DFT results

DFT (PBEsol) gives Mg2HgZn2Se5 (100) [#119] (film 6.2 angstroms in thickness) a γ_surf of 0.42 J m⁻².
DFT (PBEsol) gives Ga2Te5 [#87] an average volume per atom of 29.9 Å³ per atom.
DFT (PBEsol) gives CuNbO3 [#2] (remark: doubtful) a directionally averaged hole effective mass (harmonic mean) of 1.359 mₑ.
EAM (force field) predicts that FePd3 [#166] has an average volume per atom of 14.0 Å³ per atom.
DFT (r2SCAN) predicts that Cd6SSe5 (100) [#65] (film 8.4 angstroms in thickness) has an average DOS within approximately ±0.2 eV of the Fermi level of 0.113 states/eV per atom.
DFT (r2SCAN) gives a neutral Ni vacancy in Ti4MoNi [#123] (24-atom simulation cell, with respect to the elemental phases) a ΔEf of 2.00 eV.
MS0 predicts that Mg5Hf3 [#123] has a theoretical band-gap energy of 0.00 eV.
PBEsol+U gives Se-site vanadium in Li4SeO5 [#15] (sublattice concentration 1/4) a net μ_spin per cell of 1 μB.